Calculated properties

rhombohedral Ti$_3$IrNi$_3$Si$_5$ (R3m) (biaxial ε$_∥$ = +2%, (0001) plane) was studied in PET-OMat-S (machine-learned potential), where its volume equals 15 Å³ per atom.
Within HSE06, rhombohedral AgBC$_4$PN$_3$ (R3m) (uniaxial strain ∥ [11-20]: +1.2%) is found to have a volume of 21 Å³ per atom.